Task: estimate the DFT-r2SCAN result for CdPt2Sr2 (#71).
Answer: flat-surface absorptance averaged over the solar spectrum 47 %, −ε′/ε″ (633 nm) 0.06, reflectivity at 633 nm 42 %, daylight transmittance at a film thickness of 10 nm 38 %, polarised reflectance contrast ΔR at 633 nm 28 points and intermediate-to-maximum principal plasma frequency ratio 0.98

Q: What does DFT-r2SCAN give for Th3CO (#156)?
A: The flat-surface absorptance averaged over the solar spectrum is 40 %, the −ε′/ε″ (450 nm) is 0.23, the reflectivity at 450 nm is 46 % and the polarised reflectance contrast ΔR at 450 nm is 7 points.

Q: What does r2SCAN+rVV10 give for Ti2GaN (P63/mmc)?
A: The flat-surface absorptance averaged over the solar spectrum is 45 %, the −ε′/ε″ (1064 nm) is 0.00, the reflectivity at 1064 nm is 58 %, the daylight transmittance at a film thickness of 10 nm is 19 %, the polarised reflectance contrast ΔR at 1064 nm is 3 points and the intermediate-to-maximum principal plasma frequency ratio is 1.

Task: estimate the DFT-r2SCAN result for GaRhHf (#189).
Answer: flat-surface absorptance averaged over the solar spectrum 49 %, −ε′/ε″ (300 nm) 0.00, reflectivity at 300 nm 48 %, daylight transmittance at a film thickness of 10 nm 20 %, polarised reflectance contrast ΔR at 300 nm 7 points and intermediate-to-maximum principal plasma frequency ratio 0.57

Task: estimate the DFT-r2SCAN result for PtGaAl (F-43m).
Answer: flat-surface absorptance averaged over the solar spectrum 19 %, −ε′/ε″ (532 nm) 2.92, reflectivity at 532 nm 82 % and daylight transmittance at a film thickness of 10 nm 54 %

Task: estimate the DFT-r2SCAN result for CsRu2Sb2 (I4/mmm).
Answer: flat-surface absorptance averaged over the solar spectrum 58 %, −ε′/ε″ (633 nm) 0.00, reflectivity at 633 nm 43 %, daylight transmittance at a film thickness of 10 nm 27 %, polarised reflectance contrast ΔR at 633 nm 1 points and intermediate-to-maximum principal plasma frequency ratio 1

Task: estimate the DFT-r2SCAN result for InCuMg (#189).
Answer: flat-surface absorptance averaged over the solar spectrum 24 %, −ε′/ε″ (250 nm) 1.49, reflectivity at 250 nm 66 %, daylight transmittance at a film thickness of 10 nm 13 %, polarised reflectance contrast ΔR at 250 nm 1 points and intermediate-to-maximum principal plasma frequency ratio 0.86

Task: estimate the DFT-r2SCAN result for Rh5ScYP2 (#123).
Answer: flat-surface absorptance averaged over the solar spectrum 40 %, −ε′/ε″ (450 nm) 0.33, reflectivity at 450 nm 57 % and polarised reflectance contrast ΔR at 450 nm 4 points

Q: What does r2SCAN+rVV10 give for pyrite-type Bi2Pt?
A: The flat-surface absorptance averaged over the solar spectrum is 36 % and the mean absorption cross section per unit volume of a small sphere in water at wavelengths from 400 to 700 nm is 10.4 μm² per μm³.

Task: estimate the r2SCAN+rVV10 result for PtBa2K2 (#160).
Answer: flat-surface absorptance averaged over the solar spectrum 47 %

Q: What does DFT-r2SCAN give for SnNa5 (#216)?
A: The flat-surface absorptance averaged over the solar spectrum is 36 %, the −ε′/ε″ (555 nm) is 0.61, the reflectivity at 555 nm is 58 %, the daylight transmittance at a film thickness of 10 nm is 35 %, the polarised reflectance contrast ΔR at 555 nm is 0 points and the intermediate-to-maximum principal plasma frequency ratio is 1.

Q: What does DFT-r2SCAN give for Tl2Pd2Sr (#139)?
A: The flat-surface absorptance averaged over the solar spectrum is 35 %, the −ε′/ε″ (633 nm) is 0.78, the reflectivity at 633 nm is 66 % and the daylight transmittance at a film thickness of 10 nm is 44 %.

Task: estimate the DFT-r2SCAN result for Rh6CdAs4 (P-6m2).
Answer: flat-surface absorptance averaged over the solar spectrum 47 %, −ε′/ε″ (633 nm) 0.00, reflectivity at 633 nm 50 %, daylight transmittance at a film thickness of 10 nm 25 %, polarised reflectance contrast ΔR at 633 nm 5 points and mean imaginary relative permittivity ε″ due to interband transitions in the 800–2500 nm range 34.1

Task: estimate the DFT-r2SCAN result for Ru2YSiC (#63).
Answer: flat-surface absorptance averaged over the solar spectrum 47 %, −ε′/ε″ (450 nm) 0.00, reflectivity at 450 nm 45 % and polarised reflectance contrast ΔR at 450 nm 10 points

Q: What does r2SCAN+rVV10 give for GaSb (#119)?
A: The flat-surface absorptance averaged over the solar spectrum is 26 %, the −ε′/ε″ (1064 nm) is 0.79, the reflectivity at 1064 nm is 71 %, the daylight transmittance at a film thickness of 10 nm is 9 %, the polarised reflectance contrast ΔR at 1064 nm is 6 points and the intermediate-to-maximum principal plasma frequency ratio is 0.95.

Task: estimate the DFT-r2SCAN result for Mo3Ac2Si4 (#14).
Answer: flat-surface absorptance averaged over the solar spectrum 47 %, −ε′/ε″ (250 nm) 0.11, reflectivity at 250 nm 44 %, daylight transmittance at a film thickness of 10 nm 24 %, polarised reflectance contrast ΔR at 250 nm 6 points and intermediate-to-maximum principal plasma frequency ratio 0.90

Q: What does DFT-r2SCAN give for Cd2Pd2Sr (#139)?
A: The flat-surface absorptance averaged over the solar spectrum is 33 %, the −ε′/ε″ (633 nm) is 0.80, the reflectivity at 633 nm is 65 %, the daylight transmittance at a film thickness of 10 nm is 38 % and the polarised reflectance contrast ΔR at 633 nm is 4 points.

Q: What does r2SCAN+rVV10 give for Hg3O (#2)?
A: The flat-surface absorptance averaged over the solar spectrum is 47 %, the −ε′/ε″ (633 nm) is 0.01, the reflectivity at 633 nm is 56 %, the daylight transmittance at a film thickness of 10 nm is 20 %, the polarised reflectance contrast ΔR at 633 nm is 30 points and the intermediate-to-maximum principal plasma frequency ratio is 0.72.

Task: estimate the DFT-r2SCAN result for SnPdNa (#62).
Answer: flat-surface absorptance averaged over the solar spectrum 34 %, −ε′/ε″ (633 nm) 0.95, reflectivity at 633 nm 68 % and daylight transmittance at a film thickness of 10 nm 37 %

Task: estimate the r2SCAN+rVV10 result for Li2SbTe9 (#164).
Answer: flat-surface absorptance averaged over the solar spectrum 28 %, −ε′/ε″ (633 nm) 0.70, reflectivity at 633 nm 65 %, daylight transmittance at a film thickness of 10 nm 27 %, polarised reflectance contrast ΔR at 633 nm 10 points and intermediate-to-maximum principal plasma frequency ratio 1

Task: estimate the DFT-r2SCAN result for SrTl4 (I4/mmm).
Answer: flat-surface absorptance averaged over the solar spectrum 25 %, −ε′/ε″ (633 nm) 1.00, reflectivity at 633 nm 78 % and daylight transmittance at a film thickness of 10 nm 21 %

Task: estimate the DFT-r2SCAN result for AlPtY (#62).
Answer: flat-surface absorptance averaged over the solar spectrum 42 %, −ε′/ε″ (450 nm) 0.22, reflectivity at 450 nm 49 % and polarised reflectance contrast ΔR at 450 nm 27 points

Q: What does DFT-r2SCAN give for AuSb4 (#166)?
A: The flat-surface absorptance averaged over the solar spectrum is 25 %, the −ε′/ε″ (633 nm) is 0.66, the reflectivity at 633 nm is 75 %, the daylight transmittance at a film thickness of 10 nm is 12 %, the polarised reflectance contrast ΔR at 633 nm is 3 points and the mean imaginary relative permittivity ε″ due to interband transitions in the 800–2500 nm range is 63.8.

Task: estimate the DFT-r2SCAN result for CaIr2Ge2 (I4/mmm).
Answer: flat-surface absorptance averaged over the solar spectrum 51 %, −ε′/ε″ (633 nm) 0.00, reflectivity at 633 nm 45 %, daylight transmittance at a film thickness of 10 nm 31 % and polarised reflectance contrast ΔR at 633 nm 13 points

Q: What does r2SCAN+rVV10 give for NbBiS2 (#187)?
A: The flat-surface absorptance averaged over the solar spectrum is 47 %, the −ε′/ε″ (633 nm) is 0.02 and the reflectivity at 633 nm is 46 %.

Task: estimate the DFT-r2SCAN result for PtKGe (#62).
Answer: flat-surface absorptance averaged over the solar spectrum 42 %, −ε′/ε″ (633 nm) 0.28, reflectivity at 633 nm 55 %, daylight transmittance at a film thickness of 10 nm 35 % and polarised reflectance contrast ΔR at 633 nm 11 points

Task: estimate the r2SCAN+rVV10 result for Zr2CCl2 (#164).
Answer: flat-surface absorptance averaged over the solar spectrum 51 %, −ε′/ε″ (1550 nm) 0.45, reflectivity at 1550 nm 60 % and polarised reflectance contrast ΔR at 1550 nm 53 points

Task: estimate the DFT-r2SCAN result for Pd2MgSi (#225).
Answer: flat-surface absorptance averaged over the solar spectrum 30 %, −ε′/ε″ (800 nm) 6.87, reflectivity at 800 nm 93 %, daylight transmittance at a film thickness of 10 nm 73 % and polarised reflectance contrast ΔR at 800 nm 0 points

Q: What does DFT-r2SCAN give for SrPdGa3 (Cmcm)?
A: The flat-surface absorptance averaged over the solar spectrum is 38 %, the −ε′/ε″ (800 nm) is 0.27, the reflectivity at 800 nm is 64 %, the daylight transmittance at a film thickness of 10 nm is 27 % and the polarised reflectance contrast ΔR at 800 nm is 3 points.

Q: What does DFT-r2SCAN give for ZnCdLi (#156)?
A: The flat-surface absorptance averaged over the solar spectrum is 27 %, the −ε′/ε″ (300 nm) is 2.24, the reflectivity at 300 nm is 79 %, the daylight transmittance at a film thickness of 10 nm is 26 % and the polarised reflectance contrast ΔR at 300 nm is 10 points.

Task: estimate the DFT-r2SCAN result for GaPtSr (#62).
Answer: flat-surface absorptance averaged over the solar spectrum 43 %, −ε′/ε″ (633 nm) 0.00, reflectivity at 633 nm 47 % and visible light transmittance of a 10 nm thick film 31 %

Task: estimate the r2SCAN+rVV10 result for Zn2PtTi (#225).
Answer: flat-surface absorptance averaged over the solar spectrum 51 %